DFT results

Q: What does DD-RSH-CAM with spin-orbit coupling give for V$_2$W$_8$Mo$_2$O$_{35}$ (No. 1)?
A: The calculated DD-RSH-CAM direct–fundamental gap difference E$_g$,dir − E$_g$ is 0.00 eV.

Q: What does DD-RSH-CAM with spin-orbit coupling give for RbSr2NCl2 (P-3m1)?
A: The calculated DD-RSH-CAM direct–fundamental gap difference E$_g$,dir − E$_g$ is 0.29 eV.